| Crystal | Space group | Case | Functional | Remark | Result |
|---|---|---|---|---|---|
| gas-phase dissociative electron attachment e⁻ + ScCp2H → ScCp2 + H⁻ | - | - | B2GP-PLYP-D3(BJ)//ωB97X-D3(BJ) | not checked against measurements | 0 K thermochemical limit for the reaction 2.41 eV |
| the reaction AlH2(Cp)* → AlH2* + (Cp)* on Al-terminated D023-ZrAl3(110) | - | - | rev-vdW-DF2 | this method missed its lab check | barrier height from the adsorbed reactant to the transition state 0.59 eV; transition-state energy relative to the gas-phase reactant -1.88 eV |
| post-reactive complex in the gas-phase reaction of ScHBr<sub>2</sub> with H<sub>2</sub> to give ScH<sub>2</sub>Br and HBr | - | multiplicity: singlet | PBE0-D3(BJ)//ωB97X-D3(BJ) | not checked against measurements | H − H(separated reactants) at 298 K 162.9 kJ/mol |
| gaseous CoCl3 | - | name: cobalt trichloride | binary-encounter-Bethe (BEB) theory on G0W0 levels//ωB97X-D3(BJ) | not checked against measurements | k<sub>ion</sub> (Maxwellian electrons, k<sub>BT</sub> = 2 eV) 1.9e-16 m³/s; k<sub>ion</sub> (Maxwellian electrons, k<sub>BT</sub> = 3 eV) 2e-15 m³/s; k<sub>ion</sub> (Maxwellian electrons, k<sub>BT</sub> = 5 eV) 1.5e-14 m³/s; k<sub>ion</sub> (Maxwellian electrons, k<sub>BT</sub> = 10 eV) 8.4e-14 m³/s |
| rocksalt magnesium oxide | - | N incorporated on the O sublattice adjacent to a H interstitial, charge +1, spin 1/2, about Cs symmetry, nucleus: H with 1 N at 1.02 Å and 3 Mg at 1.89 to 1.94 Å, part of the defect, 1.02 Å from the atom with the most spin | PBEsol on HSE06 geometries | - | ¹H Fermi contact coupling -27.2 MHz; electron–nuclear dipolar coupling A<sub>dip</sub> of ¹H (A∥ = A<sub>iso</sub> + 2A_dip) 17.5 MHz; Voronoi spin population of the atom 0.033 electrons |
| AlGaSb<sub>2</sub> | No. 115 | Pt incorporated on the Ga sublattice, ordered alloy | r²SCAN+rVV10 | this charge state isn't settled | platinum Bader net charge at a total defect charge of +1 -0.72 e; platinum Bader net charge at a total defect charge of -1 -0.81 e |
| the reaction CH3CHCH2N(CH3)CH3* → CH3N(CH3)CH2CHCH2* + H* on Al-terminated Ni2Al3(10-11) | - | - | r²SCAN+rVV10//rev-vdW-DF2 | not checked against measurements | energy change of the surface reaction, each species adsorbed on its own -0.18 eV |
| initially clean TiN(100) in which N is replaced by 2 O, 11.2 per square nanometre | - | recoil ejection of O from the surface, 11.31 eV primary knock-on atom O, 0.08 Å deeper than the outermost atom, 2 O–Ti bonds to the slab, directed along the normal toward vacuum, 0.71 nm² cell, 0 K, one simulation | r²SCAN molecular dynamics | - | O kinetic energy perpendicular to the surface at 56.5 fs 0.99 eV; O kinetic energy perpendicular to the surface at 72.25 fs 0.73 eV |
| amorphous As2Se3 | - | reaction As-Se + HCl → As-Cl + H-Se of one molecule with one As-Se bond, at one 2.41 Å bond picked as typical, with the attacked As bonded to 3 Se, and the leaving Se to 2 As at an angle of 93° to the bond | r²SCAN+rVV10 | a learned potential made the glass | zero-point correction ΔE<sub>ZPE</sub> for the intact molecule adjacent to the bond before reaction (vs. isolated molecule and pristine glass) 0.03 eV; zero-point contribution to the energy of reaction (referenced to the isolated molecule and pristine glass) 0.04 eV |
| amorphous In-Ga oxide (In:Ga = 1:5) | - | Ga atom (bonded to 5 O; 3.71 Å from the defect) at an O vacancy (charge +2; the missing O was bonded to 1 In and 2 Ga; nearest metals Ga at 2.5 Å, In at 2.7 Å, In at 3.4 Å, Ga at 3.6 Å and Ga at 3.7 Å) | HSE06 on r²SCAN geometries | such values missed their lab check; a learned potential made the glass; includes a lasting rearrangement of the glass; the sign means little, as η is near 1 | nuclear quadrupole coupling constant C_Q of ⁷¹Ga 15.8 MHz |
| GaAs(110) (initially clean) + 6.7 HBr(ads) per nm² | - | 1.35 nm² surface cell | rev-vdW-DF2//r²SCAN+rVV10 | a rebuilt layer, which a real surface needn't reach; r2SCAN+rVV10 missed its lab check on level shifts | modification-induced vacuum level shift, measured against the potential deep inside the slab -0.33 eV |
| Si<sub>3</sub>H<sub>8</sub>* → SiH<sub>3</sub>SiH<sub>2</sub>SiH<sub>2</sub>* + H* on Co/Si-terminated CoSi(100) with 1.9 (EtCp) per nm² already adsorbed | - | surface cell area 1.56 nm² | RPBE//rev-vdW-DF2 | the barrier may be too low, as DFT didn't follow the whole path | transition-state energy relative to the separately adsorbed products 0.63 eV; transition-state energy relative to the gas-phase reactant -1.14 eV |
| Ge–Si bond cleavage in GeH<sub>2</sub>(SiH<sub>3</sub>)-SiH<sub>3</sub> (a cluster model of SiGe) by HF in aqueous solution | - | no explicit water beyond the model, etchant concentration 1 mol·L⁻¹, direct mechanism, no adduct formed | ωB97M-V/SMD//B3LYP-D4 | this method missed its lab check; ωB97M-V's barriers for Ge and SiGe are far above those from measured etch rates | Gibbs free energy barrier at 25 °C (largest rise from the reactants or any preceding minimum) 195.7 kJ/mol; common logarithm of the transition-state theory (TST) rate per bond per second in 1 molar etchant at 25 °C -21.5; per-bond log_10(k<sub>TST</sub>/L mol⁻¹ s⁻¹) at 25 °C in the dilute limit -21.5 |
| Al8SbAs7 | F-43m | I on Sb's site, an ordered alloy, with the pure elements as reservoirs | r²SCAN with HSE06 band edges | not checked against measurements | ΔH<sub>f</sub> (E<sub>F</sub> = E<sub>VBM</sub> + E<sub>g</sub>/2) 0.90 eV; most stable charge state with the Fermi level at midgap 2 e |
| amorphous In-Ga-Zn oxide (In:Ga:Zn = 5:1:6) | - | Zn atom (bonded to 5 O; 3.87 Å from the defect) at interstitial H (charge +1; as a hydroxyl; nearest metals Zn at 2.2 Å, In at 2.5 Å, Zn at 2.5 Å, In at 2.5 Å and In at 2.6 Å) | r2SCAN | not checked against measurements; a learned potential made the glass; without the cell's charged background, about 0.2 eV higher per unit of positive charge; with the core hole its sign may differ | initial-state ΔBE(Zn 1s) vs. the Zn mean in the defect-free film 0.22 eV; initial-state contribution to the Zn 1s binding energy shift, referenced to the same atom with no defect present 0.09 eV |
| third transition state of the Si-O cleavage reaction in the aqueous etching of SiO<sub>2</sub> by H<sub>3</sub>PO<sub>4</sub> (modeled with the SiF<sub>3</sub>-OSiH<sub>3</sub> cluster) | - | no further explicit waters, etchant at 1 mol/L, associative path; at this point: Si-O breaks | ωB97M-V/SMD//B3LYP-D4 | - | Wiberg bond index of the Si–O bond to the leaving group 0.18; IAO partial charge of the central Si 2.11 e; leaving-oxygen IAO charge -0.88 e |
| HfZrO4 | Pc | Pt on Hf's site, polar orthorhombic phase, Hf and Zr in alternate (001) planes, charge -3, spin 1/2, about C1 symmetry, nucleus: O with 2 Zr at 2.05 to 2.19 Å and 1 Hf at 2.15 Å, 2.64 Å from the atom with the most spin | HSE06 | this charge is never the stable one | a<sub>iso</sub>(¹⁷O) -38.2 MHz; anisotropic ¹⁷O hyperfine coupling constant b (A∥ = a + 2b) -14.3 MHz; Voronoi spin population of the atom 0.096 electrons; l = 0 projected spin population in the atom's PAW sphere 0.005 electrons; p contribution to the site's PAW-sphere spin magnetisation 0.070 electrons |
| reaction Mo((CH3)3CN)2Cl2* → Mo(CH3C(CH2)(CH3)N)((CH3)3CN)Cl2* + H* on Mo(110) precovered with 2.3 (CH3)3CN per nm² | - | surface cell area 1.75 nm² | harmonic transition-state theory on optB88-vdW//rev-vdW-DF2 | the same calculation in rev-vdW-DF2 missed its lab check on clean surfaces' barriers; may be too fast, as any rise to the separated fragments isn't counted | log10 of the reactive uptake coefficient at 300 °C, excluding site blocking by the layer 0.0 |
| bond scission in SiH<sub>3</sub>Cl* yielding SiH<sub>3</sub>* + Cl* on Si-terminated TaSi<sub>2</sub>(10-12) after adsorption of an additional 11.8 Si atoms nm⁻² | - | surface cell area 1.53 nm² | harmonic transition-state theory on RPBE//rev-vdW-DF2 | the reactant is unbound in this method, so this means little | decadic logarithm of the forward rate coefficient in s⁻¹ at 200 °C 6.0; decadic logarithm of the forward rate coefficient in s⁻¹ at 300 °C 7.0; decadic logarithm of the forward rate coefficient in s⁻¹ at 400 °C 7.6 |
| LaCl<sub>3</sub> bulk | P63/m | etch reaction LaCl3(s) + 2 Hdmae(g) → LaCl(dmae)2(g) + 2 HCl(g) (dmae = 2-dimethylaminoethoxide) | rev-vdW-DF2//r²SCAN+rVV10 | only r2SCAN+rVV10 has a lab check's verdict | energy of the overall reaction per atom removed 2.99 eV |
| Si(OEt)4 adsorbed on bare Pd(111) | - | intact molecule, surface coverage 0.95 nm^-2 | rev-vdW-DF2 | the same calculation in r2SCAN+rVV10 missed its lab check | adsorption energy E<sub>ads</sub> (negative = exothermic) -1.30 eV |
| Si | Fd-3m | S on Si's site at the 90° Shockley partial, Burgers vector 1/6⟨112⟩, line along ⟨110⟩, glide plane (111), core structure: glide set, with the single-period reconstruction, one defect per 15.4 Å of line | r2SCAN | not checked against measurements | charge transition level ε(+1/0) at the dislocation core, relative to the bulk VBM 0.18 eV; +2/+1 charge-state transition energy in the bulk crystal, away from the dislocation, referenced to the bulk valence band edge 0.23 eV; +1/0 charge-state transition energy in the bulk crystal, away from the dislocation, referenced to the bulk valence band edge 0.58 eV |
| interstitial Cl near the interface of amorphous Al2O3 on amorphous InGaZnO4 | - | 0.9 Å into the amorphous InGaZnO4 from interface 1, bonded to 1 Ga + 1 Zn at charge +1, bonded to 1 Ga + 1 Zn at charge -1 | TASK | one site in one model; the glass itself may hold the carrier; includes a wider rearrangement of the stack; involves a charge at which the stack's own anions bond to each other; the defect moves or rebonds away from this site; not converged with the cell's size; the same calculation in HSE06 missed its lab check | (+1/-1) charge transition level above the VBM of amorphous InGaZnO<sub>4</sub> 0.06 eV |
| a 6-atom Au cluster on monolayer 1T-SnS2 | - | lowest form found, unreacted with the surface | rev-vdW-DF2 | the same calculation in r2SCAN+rVV10 missed its lab check; rests on an intact structure that is metastable against reacting with the surface | average adatom–adatom binding energy per atom of the cluster, isolated-adatom reference (positive = attractive) 0.76 eV; detachment energy of one atom to an isolated adatom 0.83 eV |
| homogeneous gas reaction in which TaH<sub>3</sub>I<sub>2</sub> and AlH<sub>3</sub> swap ligands to yield TaH<sub>4</sub>I and AlH<sub>2</sub>I | - | - | collision-limit rate theory on CCSD(T)//ωB97X-D3(BJ) | not checked against measurements; no saddle was found, and the real rate may be far lower; one step's saddle wasn't found in DFT; the pair may be trapped as a complex | log10 of an upper limit on the rate constant (cm³ molecule⁻¹ s⁻¹) at 100 °C in the high-pressure limit -16.6; log10 of an upper limit on the rate constant (cm³ molecule⁻¹ s⁻¹) at 200 °C in the high-pressure limit -14.8; log10 of an upper limit on the rate constant (cm³ molecule⁻¹ s⁻¹) at 300 °C in the high-pressure limit -13.7; log10 of an upper limit on the rate constant (cm³ molecule⁻¹ s⁻¹) at 400 °C in the high-pressure limit -12.8 |
| scandium-doped Hf<sub>0.75</sub>Zr<sub>0.25</sub>O<sub>2</sub>, monoclinic P21/c polymorph, 12.5% cation-site substitution, 3.12% of O sites vacant as compensation | - | σ = 0, single SQS configuration, Hf<sub>21</sub>Zr<sub>7</sub>Sc<sub>4</sub>O<sub>62</sub> | r2SCAN | not checked against measurements | shortest pseudocubic lattice parameter 5.142 Å; intermediate axis length of the pseudocubic unit cell 5.172 Å; longest pseudocubic lattice constant 5.299 Å |
| amorphous In-Zn oxide (In:Zn = 2:1) | - | H atom (of a hydroxyl; nearest O at 0.986 and 1.79 Å; its O has In at 2.17 Å (which has 6 O), In at 2.23 Å (6 O)) at interstitial H (charge -1; as a hydroxyl; nearest metals Zn at 2.5 Å, In at 2.6 Å, In at 2.6 Å, Zn at 2.7 Å and In at 2.9 Å) | r2SCAN | such values missed their lab check, which had only other elements; a learned potential made the glass; it may ionize in a larger cell; metals trap two of the electrons, and in HSE06 such forms are almost never as stable as charge +1; includes a lasting rearrangement of the glass | ²H C_Q 0.228 MHz; quadrupole asymmetry parameter η 0.05 |
| α-alumina | No. 167 | Cl incorporated on the O sublattice adjacent to Zr incorporated on the Al sublattice, charge 0, spin 1, about C1 symmetry, nucleus: Al with 5 O at 1.77 to 2.04 Å and 1 Cl at 2.11 Å, 4.0 Å from the atom with the most spin | DD-PBE0 on HSE06 geometries | the ground state is unsure; the isotropic part lacks core polarization | isotropic component of the aluminum-27 hyperfine interaction 31.2 MHz; ²⁷Al anisotropic hyperfine constant b (A∥ = a + 2b) 1.61 MHz |
| O-site F in amorphous Ga-Zn mixed oxide ([Ga]:[Zn] = 1:5) | - | average over sites | HSE06 | a learned potential made the glass; not checked against measurements | Fermi level, counted upwards from the conduction band minimum, at which the ion takes two electrons and parts into a neutral O vacancy and a distant ion (charge +1) 0.23 eV |
| dissociation of adsorbed CH<sub>3</sub> into adsorbed CH<sub>2</sub> and H on the Al/Ru-terminated RuAl(110) surface | - | - | RPBE//rev-vdW-DF2 | not checked against measurements | energy change of the surface reaction, each species adsorbed on its own -0.24 eV |
| the aqueous cleavage of the Si-N bond of Si(OSiH3)3-NHSiH3 (a cluster model of silicon oxynitride) by OH⁻ with N(CH3)4⁺ | - | 3 further explicit waters, etchant at 1 mol/L, its parts already together, associative path | r²SCAN-D4/SMD//B3LYP-D4 | this method missed its lab check; ωB97M-V's Si-N barriers are far below those from measured etch rates | Gibbs free energy barrier at 25 °C (largest rise from the reactants or any preceding minimum) 40.3 kJ/mol; log10 k (Eyring, per bond, k in s⁻¹, 25 °C, 1 M preassociated etchant) 5.7 |
| three-step thermal ALD of Ni<sub>2</sub>Si on nickel-terminated δ-phase Ni<sub>2</sub>Si(100) (lattice constants b < a < c) with Ni(CO)<sub>4</sub>, SiH<sub>4</sub> and H<sub>2</sub> pulsed in that order | - | doses: 10 Pa for 2 s then 100 Pa for 10 s then 100 Pa for 10 s, with 5 s purges | a mean-field microkinetic model on RPBE//rev-vdW-DF2 (worse than guessing on published processes) | this model missed its lab check; growth from the precursor alone may be false; the model has no sink for the precursor's carbon, so any that stays limits growth; saturation is unsure, as dense layers rebuild the surface; unlimited, CVD-like growth from an endless supply of gas, off the film's composition | net Ni growth per cycle at 200 °C 1700 atoms/nm²; net Si growth per cycle at 200 °C 3500 atoms/nm² |